(110) half-Heusler NiZnSb surface, 8.3-Å-thick slab | DFT-PBE | work function Φ 4.38 eV
FeCoB (Fmmm), (110) surface, 5.3 Å film | DFT-PBEsol | work function Φ 4.54 eV